Computed values

According to r2SCAN, an O atom (bonded to 1 In and 3 Zn; 3.48 Å from the defect) at an O vacancy holding two H (charge +2; as one H on metal and a hydroxyl; the missing O was bonded to 1 Ga and 2 Zn; nearest metals Ga at 2.1 Å, Zn at 2.2 Å, Zn at 2.5 Å, Zn at 3.3 Å and Ga at 3.9 Å) in low-density amorphous InGaZnO4 (5.53 g/cm³) (remark: such values missed their lab check; a learned potential made the glass) has a quadrupole coupling C_Q of ¹⁷O of 1.66 MHz and a field-gradient asymmetry η of 0.58.